Within LAK on r2SCAN geometries, an O atom (bonded to 4 Zn; 2.92 Å from the defect) at an O vacancy holding two H (charge +2; as one H on metal and a hydroxyl; the missing O was bonded to 4 Zn; nearest metals Zn at 1.9 Å, Zn at 2.0 Å, Zn at 2.2 Å, Zn at 2.4 Å and Zn at 2.7 Å) in amorphous oxide of In and Zn in the atomic ratio 1:5 (remark: such values missed their lab check; a learned potential made the glass) is found to have a ¹⁷O quadrupolar coupling constant C_Q of 2.53 MHz.
Within r2SCAN+rVV10, one O atom on free-standing graphene with a single C vacancy whose 3 rim atoms are replaced by N (at the transition state for passing through) (remark: bonds of the sheet break open) is found to have an absolute height relative to the sheet midplane of 0.08 Å, a Bader charge q on the O atom of -1.22 e, a magnetic moment on O within the projector augmented-wave sphere of 0.04 μ_B, a shortest guest–sheet O–C distance of 1.30 Å, a max. atomic displacement (sheet) of 1.12 Å and a strain energy of the sheet of 5.80 eV.